{"compound": "non-crystalline InGaZnO₄ formed by cooling at 3 kelvin per picosecond", "system": "In atom (bonded to 6 O at 2.08 to 2.36 Å), melt-quench model no. 1, without defects", "method": "r2SCAN", "remark": "such values missed their lab check, which had only other elements; a learned potential made the glass; the sign means little, as η is near 1", "quadrupole coupling C_Q of ¹¹⁵In [MHz]": 238, "field-gradient asymmetry η": 0.94}